Calculated properties

1. Mg4ZnTe5 [R3m]: SevenNet-l3i5 (machine-learned potential) formation energy -0.8 eV/atom
2. ScCd<sub>3</sub>AlO<sub>6</sub> [R3m, rhombohedral], at 16 GPa: DFT-HSE06 calculated band gap 2.1 eV
3. La<sub>2</sub>Ru<sub>3</sub>Pt [R-3m, rhombohedral]: PBEsol+U+SOC calculated band gap 0.0 eV
4. GaAlS3 [R3c]: DFT-r2SCAN hole mass (harmonic mean over directions) 0.635 m_e, shear modulus (Hill average) 46.57 GPa, Young's modulus (Hill average) 121.4 GPa, elastic constant C11 180.1 GPa, elastic constant C12 79.70 GPa
5. CsMgBiBr<sub>6</sub> [P312, trigonal]: DFT-PBEsol elastic constant C33 12.80 GPa, elastic constant C44 5.29 GPa, Poisson's ratio (Hill average) 0.336, longitudinal speed of sound in a polycrystal 2.196 km/s, transverse speed of sound in a polycrystal 1.091 km/s, elastic Debye temperature 107.1 K
6. Sb<sub>3</sub>GaS<sub>3</sub>Se<sub>3</sub> [R3, rhombohedral], on the lattice of In3GaS3Se3: DFT-PBEsol mean distance to the nearest neighbour 2.517 Å, mean distance from the Sb site to its 6 nearest neighbours 2.721 Å
7. InGa<sub>3</sub>Al<sub>2</sub>Sb<sub>6</sub> [Cm, monoclinic]: PBEsol+D3 (remark: doubtful: it includes the strain energy of another functional's geometry) formation energy -0.1 eV/atom
8. W<sub>2</sub>RuNi [Pmm2, orthorhombic], +2% uniaxial strain along [001]: DFT-HSE06 (remark: without LO-TO splitting) highest zone-center phonon frequency 236 cm-1
9. Cs<sub>4</sub>Ca<sub>4</sub>SbPAs<sub>2</sub> [I4mm, tetragonal]: DFT-r2SCAN static dielectric constant 12
10. HfAlC<sub>2</sub> [P4/mmm, tetragonal], +1.2% uniaxial strain along [001]: MS0 volume 11 Å³/atom
11. CaB<sub>2</sub>SiO<sub>6</sub> [R-3, rhombohedral]: DFT-PBEsol elastic constant C33 168.7 GPa, elastic constant C44 51.83 GPa, Poisson's ratio (Hill average) 0.272, longitudinal speed of sound in a polycrystal 8.821 km/s, transverse speed of sound in a polycrystal 4.935 km/s, elastic Debye temperature 774.2 K
12. zinc-blende beryllium telluride: DFT (LDA) calculated band gap 1.7 eV; vs experiment: band gap = 2.8 eV (zinc blende, 300 K, indirect, optical reflection)